compound; case; theory; lowest optical phonon frequency at Γ [cm-1]
solid C9H18N3O6Sb (SMILES CN(C)C(=O)[O][Sb]([O]C(=O)N(C)C)[O]C(=O)N(C)C); molecular solid, space group: P21/c, formula units per primitive cell: 4; rev-vdW-DF2; 12